| compound | space group | method | elastic constant (C11) [GPa] | elastic constant (C12) [GPa] | elastic constant (C13) [GPa] | elastic constant (C22) [GPa] | elastic constant (C23) [GPa] | elastic constant (C33) [GPa] |
|---|---|---|---|---|---|---|---|---|
| CoNb₄C₂S₄ | P2/m | DFT (r2SCAN) | 282 | 82.1 | 62.1 | 305 | 73.0 | 194 |